According to DFT-HSE06, Sb on Te's site in HgTe (space group P3221) has a (1+/1-) thermodynamic transition level above the valence band edge of 0.24 eV and a (1+/1-) thermodynamic transition level below the conduction band edge of 0.71 eV.

At the DFT-HSE06 level, the (10$\bar{1}$0) face of calciotantite (CaTa$_4$O$_{11}$) (top layer 2 O, then 2 O and 2 Ta, from the bulk band edges) shows an IP of 7.89 eV.